Calculated properties

Formula, Space group, Method, Remark, Result
Sc6Tl2O (scandium thallium oxide), Fm-3m, DFT-r2SCAN, -, shear modulus G 45 GPa; modulus of elasticity 114 GPa
BaF2(110) (Fm-3m)/SiB3(010) (Imma) stack, -, r²SCAN+rVV10 with HSE06 band edges, -, VBO (film − the substrate) -5.16 eV; CBO (film − the substrate) 1.49 eV
In0.25Ga0.75N/GaN heterojunction on GaN(10−10), -, HSE06 with spin–orbit coupling, this method failed a lab check: barrier for holes, VBO (first layer − the second layer) 0.204 eV
film of In(001) (I4/mmm) on MgF2(100) (P4_2/mnm), -, r²SCAN+rVV10, -, shortest distance across the interface 2.90 angstrom; interface dipole 0.0957 eV
Sr0.5Pb0.5TiO3/NaSbO3 on SrTiO3(001), -, a dielectric-dependent hybrid with spin–orbit coupling, this method failed a lab check: barrier for electrons, CBO (second layer − the first layer) -1.22 eV
Ir on a-SiO2, -, DFT-r2SCAN, a learned potential made the glass, effective work function (EWF) 4.88 eV; work function of the metal surface exposed by separating the interface 5.23 eV; work of separation W_sep without relaxation 0.591 J/m^2
Pm-3m PrCd(100) on Fm-3m SrO(100), -, r²SCAN+rVV10 with HSE06 band edges, this method failed a lab check: a barrier's change between two metals on one substrate; 4f levels left out, Φ_Bn 1.82 eV; Φ_Bp 2.96 eV
P21/m MoTe2(001) on R-3m BaTiF6(11-20), -, r²SCAN+rVV10 with HSE06 band edges, this method failed a lab check: a barrier's change between two metals on one substrate, Φ_Bn 0.704 eV; Φ_Bp 5.93 eV
film of Ru(0001) (P6_3/mmc) on TaB2(0001) (P6/mmm), -, r²SCAN+rVV10, -, separation work 6.07 J/m^2; shortest distance across the interface 2.51 angstrom; ΔΦ (film relative to the substrate) 0.271 eV
HgGa2O4 (mercury gallium oxide), Fd-3m, derived from HSE06 and from an estimate of the branch point (r²SCAN+rVV10), -, E_BP − E_CBM (shifted) 0.86 eV
Ta3B2C, Cmmm, DFT-r2SCAN, -, theoretical energy band gap 0.00 eV
Fm-3m VN(100) on I4/mmm NbPd3(001), -, r²SCAN+rVV10, -, separation work 3.01 J/m^2; shortest distance across the interface 2.08 angstrom; ΔΦ (film relative to the substrate) -1.03 eV
Re(0001)/LiNbO3(11−20) (lithium niobate structure), -, r²SCAN+rVV10 with HSE06 band edges, -, Φ_Bn 1.24 eV
film of NaF(100) (Fm-3m) on MgSe2(100) (Pa-3), -, r²SCAN+rVV10, -, separation work 0.209 J/m^2; shortest distance across the interface 3.05 angstrom; interface dipole -0.261 eV
Pa2Si (protactinium silicide), P6_222, DFT-r2SCAN, -, K_0 107 GPa
Au3Ta on a-HfO2, -, DFT-r2SCAN, a learned potential made the glass, work function of the metal surface exposed by separating the interface 4.64 eV; work of separation W_sep without relaxation 1.08 J/m^2